Relaxed structures from a DFT study of the aqueous cleavage of the Hf-O bond of Hf(OH)3-OY(OH)2(H2O) (a cluster model of doped or mixed HfO2) by OH⁻; 3 further explicit waters, hydrolysis

They can include metastable forms and fragments. Learned potentials proposed many of the starting structures.

The products' complex (14 H, 1 Hf, 11 O and 1 Y atoms, charge -1, singlet), relaxed in B3LYP-D4 in a continuum of water:
27
pbc="F F F"
O -2.162 -1.136 -0.327
Y -2.091 0.02 1.741
O -2.633 -1.708 2.853
O -1.603 1.748 0.155
O -0.006 0.275 2.407
Hf 1.665 -0.135 -1.58
O 0.089 1.288 -1.72
O 3.123 1.291 -1.89
O 3.122 -1.552 -1.099
O 1.422 -0.665 -3.543
O -3.466 1.474 2.588
O 0.301 -1.576 -0.857
O 1.706 0.623 0.578
H -1.189 -1.354 -0.583
H -2.879 -2.53 3.287
H -0.926 1.588 -0.597
H -1.425 2.636 0.499
H -0.337 1.389 -2.582
H 4.056 1.189 -1.66
H 1.795 -0.135 -4.259
H 4.056 -1.325 -1.192
H 0.61 -2.364 -0.391
H -4.042 1.258 3.333
H -2.636 -1.98 -0.322
H 2.092 1.499 0.723
H 0.355 -0.286 3.107
H 1.002 0.469 1.332

The reactants' complex (14 H, 1 Hf, 11 O and 1 Y atoms, charge -1, singlet), relaxed in B3LYP-D4 in a continuum of water:
27
pbc="F F F"
O -1.558 2.96 1.412
Y -0.024 1.928 0.269
O -1.682 0.85 -1.089
O 1.364 1.008 -1.502
O 0.122 -0.102 1.296
Hf 0.025 -2.182 0.632
O 1.66 -2.354 1.923
O 1.104 -1.505 -1.081
O 0.228 -4.107 -0.109
O -1.731 -1.635 -0.475
O 1.732 2.805 1.165
O -1.261 -2.857 2.118
O -0.212 3.653 -1.452
H -1.446 3.637 2.092
H -1.605 0.93 -2.05
H 1.311 -0.01 -1.385
H 2.304 1.237 -1.455
H 2.032 -3.235 2.059
H 1.086 -2.035 -1.889
H -2.585 -1.831 -0.064
H 0.83 -4.284 -0.844
H -1.735 -0.156 -0.885
H 2.689 2.72 1.084
H -2.211 -2.956 1.97
H -1.041 4.157 -1.478
H 0.644 -0.028 2.109
H -0.037 3.395 -2.372
